Computed values

LDA predicts that ZrHfSr2O6 (space group No. 87) has an electron effective mass of 0.64 electron masses. PBE predicts that TeSe (space group P1) (P1 order with 33% unlike pairs) (remark: doubtful: it includes the strain energy of another functional's geometry) has a formation energy of 0.0 eV per atom. r2SCAN predicts that La2ScInO6 (space group P4/mmm) has an electron effective mass of 0.79 electron masses. LDA predicts that NiP2SnSe6 (space group No. 5) (remark: doubtful: it includes the strain energy of another functional's geometry) has a formation energy of -0.1 eV per atom. LDA gives Al3B5P8 (space group No. 25) (remark: doubtful: it includes the strain energy of another functional's geometry) a formation energy of 0.2 eV per atom. r2SCAN gives B3AlP4 (space group No. 8) a density of 2.776 g/cm³, a mean distance to the nearest neighbour of 2.013 Å, a lattice constant a of 11.22 Å, a lattice constant b of 3.347 Å, a lattice constant c of 5.920 Å and a β of the conventional cell of 99.44 °. r2SCAN gives Au2Sc (space group No. 191) (at 3 GPa) (remark: without LO-TO splitting) a highest zone-center phonon of 167 cm⁻¹. PBE predicts that NiPtSi2 (space group No. 26) ([100]–[010] shear strain: +3%) has a density of states within about 0.2 eV of the Fermi level of 0.239 states/eV per atom. PET-MAD-S 1.6 (machine-learned potential) predicts that Zn6HfSrGe3 (space group No. 174) has a volume of 18 Å³ per atom. PBEsol predicts that NbSn2InO6 (space group No. 123) has a lowest optical phonon at the zone centre (negative if imaginary) of -242.7 cm⁻¹. Experiment gives unstrained TiBaO3 (P4mm) an electron mass of 6.5 m_e. vdW-DF-cx predicts that rhombohedral TiBaO3 ((0001) biaxial strain, ε = -2.4%) has an electron effective mass of 0.67 electron masses. When CO2 (solid, Pa-3) is measured, the density is 1.563 g/cm³ (dry ice). PBEsol gives CO2 (space group No. 182) a density of 2.796 g/cm³, a mean distance to the nearest neighbour of 1.378 Å, a lattice constant a of 4.072 Å, a lattice constant c of 7.279 Å and a mean distance from the C site to its 4 nearest neighbours of 1.385 Å. PBEsol predicts that Sb2GaN3 (space group No. 156) has a volume of 17 Å³ per atom. PBE gives orthorhombic RuTe2 a longest distance from Te to its first shell of neighbours of 2.938 Å. PBE+D3(BJ) predicts that ZnMgCl4 (space group No. 12) ((100) biaxial strain, ε = +3.6%) has a calculated band gap of 4.0 eV. PET-OMat-S (machine-learned potential) gives AgCo (space group No. 194) a volume of 15 Å³ per atom.